Simulation summary

## low-density amorphous InGaZnO₄ (5.24 g/cm³), In atom (bonded to 5 O at 2.02 to 2.26 Å), defect-free, quenched sample 6
r2SCAN with semicore states results
remark: such values missed their lab check, which had only other elements; a learned potential made the glass
C_Q(¹¹⁵In): -361 MHz